Calculated properties

According to r2SCAN+rVV10, a substrate-free Hf0.5Zr0.5O2 film with a thickness of 5 cation layers, cut parallel to the (111) plane of the polar Pca21 crystal (polar along c, Hf and Zr ordered in alternate layers, positive face with 3 adsorbed H2O minus 1 H⁺, negative face with 3 adsorbed H2O plus 1 H⁺, all per 45 Å²) (remark: the same calculation in HSE06 missed its lab check; sensitive to the arrangement of H; the k-mesh can miss a band edge) has an ionisation potential from the bulk valence band maximum at the positively polarised face of 7.08 eV and an ionisation energy from the bulk band edge (polarisation's negative face) of 6.08 eV.
At the r2SCAN+rVV10 level, a free-standing (-101) film of 8 cation layers cut from monoclinic (P21/c) HfO2 (with 3 HF taken up on each face per 35 Å² cell) (remark: the same calculation in HSE06 missed its lab check; sensitive to the arrangement of H; the k-mesh can miss a band edge) shows an ionisation energy from the bulk band edge (mean of both faces) of 8.02 eV.